Compound	System	Functional	Remark	Result
otherwise H-saturated Si(001)(2×1) containing SB steps without rebonding	reaction GeH2(g) → GeH2* (addition to dangling bonds; the Ge atom bridges the two sites) at two neighbouring atoms of a step's edge (bare Si and bare Si), periodic surface cell, 4.73 nm²	r2SCAN+rVV10	-	zero-point correction to ΔE_rxn, from the separated reactants to the product 0.15 eV
Si0.5Ge0.5(100) 2×1 with a single Cl bonded to each dimer atom	etch step Cl(g) → Cl (on its neighbour Si), with the surface's Ge-Si parted (the first reaction of Cl• near the Ge-Si dimer bond of (*Si)2(*SiCl)GeCl), one Si at the site coordinated before the step to Cl at 2.04 Å and Ge at 2.38, 2.39 and 2.46 Å, 1.22 nm² simulation cell	r2SCAN+rVV10	a structure isn't fully relaxed; its electronic state is in doubt; one random arrangement of the alloy; without the halogen atom's spin-orbit coupling	change in zero-point energy from the separated reactants to the product 0.02 eV